Q: What does r2SCAN give for orthorhombic SnMoNi6 (Pmm2) (1 + 1 superlattice)?
A: The calculated bandgap energy is 0.00 eV.

Task: estimate the SevenNet-0 (machine-learned potential) result for WMoRu6 (P-6m2).
Answer: heat of formation -0.14 eV/atom

Task: estimate the GFN1-xTB (tight binding) result for hexagonal TiMoSe4 (P-6m2) (remark: doubtful: it relaxed to a cell whose proportions differ from the given one's by over 8%).
Answer: volume 19.8 Å³/atom

Q: What does LDA give for a nanosheet of BN (two layers, parallel, N over B) (remark: doubtful)?
A: The ionization energy is 6.04 eV.

Task: estimate the PET-MAD-S 1.6 (machine-learned potential) result for Pb2Sn2S2TeSe (Pm) (2 + 2 superlattice).
Answer: volume 29.3 Å³/atom

Q: What does vdW-DF-cx give for Sc2GaAlO6 (R3) (remark: doubtful)?
A: The directionally averaged hole effective mass (harmonic mean) is 1.297 m0.

Q: What does r2SCAN+rVV10 give for a nanosheet of WSSe (two layers, turned 180°, Se over S) (remark: doubtful)?
A: The ionization energy is 5.99 eV.

Q: What does PBEsol give for rhombohedral AlGaPAs (R3m) (2 + 2 superlattice)?
A: The calculated bandgap energy is 1.20 eV.